| Formula | System | Functional | Remark | Quadrupole coupling C_Q of ¹⁷O [MHz] | Field-gradient asymmetry η |
|---|---|---|---|---|---|
| low-density amorphous structure of InGaZnO4 at 5.53 grams per cubic centimetre | O atom (bonded to 1 In, 2 Ga and 1 Zn; 3.63 Å from the defect) at interstitial H (charge +1; as a hydroxyl; nearest metals Ga at 2.3 Å, Zn at 2.6 Å, Zn at 2.7 Å, Ga at 2.9 Å and In at 3.1 Å) | r2SCAN meta-GGA | such values missed their lab check; a learned potential made the glass | -2.92 | 0.83 |